Calculated properties

| Formula | Symmetry | Functional | Calculated smallest direct gap [eV] |
|---|---|---|---|
| trigonal LaYTe3 | P3m1, #156 | HSE06@PBE | 1.673 |